Simulation summary

Within r²SCAN, Sc4InN3 in P63/mmc is found to have an average Bader charge of Sc of 1.73 e, an average Bader charge of In of -1.11 e and an average Bader charge of N of -1.94 e. Within r²SCAN, rhombohedral BaCa6V4O17 in R-3m is found to have an average Bader charge of Ba of 1.70 e, an average Bader charge of Ca of 1.62 e, an average Bader charge of V of 2.23 e and an average Bader charge of O of -1.20 e. hexagonal Ca2NI in P63/mmc was studied in r²SCAN, where its average Bader charge of Ca equals 1.44 e, its average Bader charge of N equals -2.05 e and its average Bader charge of I equals -0.83 e. monoclinic K2U3TaO12 in C2/m was studied in r2SCAN+U, where its average Bader charge of K equals 0.91 e, its average Bader charge of U equals 3.01 e, its average Bader charge of Ta equals 3.06 e and its average Bader charge of O equals -1.16 e.